DFT results

Calculations on TaMoC2 [P-3m1] with PET-OMAD-S (machine-learned potential) (remark: without LO-TO splitting) yield a highest-frequency Γ mode without LO–TO splitting of 684 1/cm.
With SCAN, we obtain for intermetallic Co₂Pd [I4/mcm] (keeping the Co₂Cu lattice) a magnetization M of 1.4 Bohr magnetons per atom.
With vdW-DF-cx, we obtain for WMoP₂Br₂ [P6̄m2] an electronic density of states near the Fermi level (within about 0.2 eV) of 0.947 states/eV per atom.
With LDA, we obtain for the indium aluminum nitride In₆AlN₇ [I4̄m2] a ρ_calc of 6.738 g cm⁻³, an average nearest-neighbour interatomic distance of 2.091 Å, a lattice parameter a of 3.433 Å, a unit-cell parameter c of 34.05 Å and a mean N-site bond distance (CN = 4) of 2.106 Å.